Calculated properties

gaseous PdCl2(cod) (name: dichloro(1,5-cyclooctadiene)palladium) was studied in binary-encounter-Bethe (BEB) theory on Hartree-Fock orbitals with an ωB97M-V threshold (remark: not checked against measurements), where its Maxwellian EII rate coefficient at kT_e = 2 eV equals 8.5e-16 m³/s, its Maxwellian EII rate coefficient at kT_e = 3 eV equals 6.4e-15 m³/s, its Maxwellian EII rate coefficient at kT_e = 5 eV equals 3.9e-14 m³/s and its Maxwellian EII rate coefficient at kT_e = 10 eV equals 2e-13 m³/s. Within rev-vdW-DF2, an ordered monolayer of the sulfonic acid C10H5F17O3S (R-SO3H → RSO3* + ½ H2, R = 1H,1H,2H,2H-perfluorodecyl) on adsorbate-free Mo(110) surface (2.38 molecules per nm², 1 per cell) (remark: this kind of calculation missed its lab check) is found to have a monolayer thickness (top atom of the uncoated surface to top atom of the molecules, excluding H) of 11.7 Å. Within PBEsol ΔSCF on r2SCAN+rVV10 geometries, a Zr atom (in C8H24N4Zr; bonded to 4 N, and to 2 F of the surface) of reacted Zr(NMe2)4 (split into C4H12F2N2Zr (with F2 from the slab, with no bond to the surface) and 2 × C2H6N (on Si)) on fluorine-passivated Si(100)-2×1 surface with a single F on every dimer atom (coverage 0.85 per nm²) (remark: not checked against measurements; other products may be lower; less sure for a transition metal in a compound) is found to have a Zr 3d5/2 core-level shift vs. Zr bonded to 4 N in gas-phase Zr(NMe2)4 of 1.44 eV. An ordered monolayer of the phosphonic acid C18H39O3P (R-PO(OH)2 → RPO3H* + ½ H2, R = octadecyl) on adsorbate-free Nb(110) surface (5.21 molecules per nm², 2 per cell) was studied in rev-vdW-DF2 (remark: this kind of calculation missed its lab check; such changes were mostly too negative), where its work function shift ΔΦ on coating equals -2.39 eV. Within ωB97M-V/SMD//B3LYP-D4, the Si-N cleavage reaction in silicon nitride wet etching by aqueous HF2⁻ (model cluster Si(NH2)2(OH)-NHSiH3) (no further explicit waters, etchant at 1 mol/L, associative path) (remark: this method missed its lab check; probably overstates the barrier, as another protonated group would leave first; with so few waters the barrier may be far off; ωB97M-V's Si-N barriers are far below those from measured etch rates) is found to have a gas-phase electronic component of the free-energy barrier at 25 °C of -0.5 kJ/mol, a solvation contribution to the Gibbs free energy of activation (implicit solvent, 25 °C) of 81.9 kJ/mol, a zero-point vibrational energy (ZPVE) contribution to the Gibbs energy of activation at 25 °C of -11.9 kJ/mol, a thermal enthalpy contribution to the Gibbs free energy of activation at 25 °C of 0.4 kJ/mol and an entropic component of the activation free energy (−TΔS, 25 °C) of 0.2 kJ/mol. Sb_La in A-La2O3 (net spin 1 μB at charge -1 and 0 μB at charge -2, in a metastable form at charge -2) was studied in HISS (remark: one charge is never the lowest (negative U)), where its generalised configuration coordinate offset ΔQ between the -1 and -2 charge states equals 3.82 amu^½ Å and its maximum displacement of any atom between the q = -1 and q = -2 geometries equals 0.29 Å. Ga on Hf's site next to W on Hf's site in HfZrO4 (Pc) (polar orthorhombic phase, Hf and Zr in alternate (001) planes, charge 0, spin 1/2, about C1 symmetry, nucleus: Zr with 7 O at 2.06 to 2.27 Å, 3.39 Å from the atom with the most spin) was studied in DD-PBE0 on HSE06 geometries, where its net spin within the atom's Voronoi cell equals 0.007 electrons. Within HSE06+D3(BJ)//r2SCAN+rVV10, a cluster of 6 Sb atoms on a MoSe2 monolayer (unreacted with the surface) (remark: the same calculation in r2SCAN+rVV10 missed its lab check; the flat form isn't level) is found to have a flat-lying to heaped or upright conversion energy of -1.81 eV. Within r2SCAN with HSE06 band edges, Sc_In in ordered In0.25Al0.75As (P-43m) (an ordered alloy, in the growth that favours it most, with chemical potentials relative to the elements of -3.19 eV for Sc and -0.78 eV for In) (remark: the defect may not keep this charge in a larger cell; not checked against measurements) is found to have a defect formation energy ΔH_D,q (q = -2, E_F = E_V) of 6.58 eV. The (Zn_Ga + Fe_Ga) complex in β-Ga2O3 (in its lowest form at each charge) was studied in DD-r2SCAN (remark: not checked against measurements), where its relaxation volume ΔV_rel of the 0 charge state equals 1.8 Å³. An O atom (bonded to 3 Ga; 2.54 Å from the defect) at an O vacancy holding one H (charge +1; as H on metal; the missing O was bonded to 1 In and 2 Ga; nearest metals Ga at 1.9 Å, In at 2.2 Å, Ga at 2.3 Å, Ga at 3.1 Å and Ga at 3.7 Å) in non-crystalline In-Ga oxide of metal composition In:Ga = 1:2 was studied in r²SCAN (remark: not checked against measurements; a learned potential made the glass; without the cell's charged background, about 0.2 eV higher per unit of positive charge; with the core hole its sign may differ), where its initial-state O 1s core-level binding energy shift relative to the O average in the defect-free film equals 0.59 eV and its change in the atom's initial-state O 1s binding energy on introducing the defect equals 0.19 eV. Ni_Zr in monoclinic ZrO2 (charge +2, spin 1, about C1 symmetry, nucleus: O with 3 Zr at 2.03 to 2.21 Å, 2.79 Å from the atom with the most spin) was studied in r2SCAN on HSE06 geometries (remark: a lower, rearranged state exists), where its net spin within the atom's Voronoi cell equals 0.060 electrons.